HSE predicts that a substitutional nickel impurity at the aluminum site (NiAl) in AlN (aluminum nitride) (charge 0, spin 3/2, about C3v symmetry, nucleus: Al with 4 N at 1.88 to 1.90 Å, 3.08 Å from the atom with the most spin, mean of 3 alike) has a quadrupole coupling eQVzz/h of ²⁷Al of 2.13 MHz, a field-gradient asymmetry η of 0.09, a net spin on the atom (in its Voronoi cell) of 0.005 electrons, a net p spin on the atom (in its PAW sphere) of 0.001 electrons and a net d spin on the atom (in its PAW sphere) of 0.002 electrons.
r2SCAN on HSE06 geometries predicts that Ca on Al's site in alpha-Al2O3 (R-3c) (charge +1, spin 1, about C1 symmetry, nucleus: Al with 6 O at 1.80 to 2.12 Å, 2.12 Å from the atom with the most spin) has a quadrupole coupling eQVzz/h of ²⁷Al of -6.66 MHz and a net spin on the atom (in its Voronoi cell) of -0.005 electrons.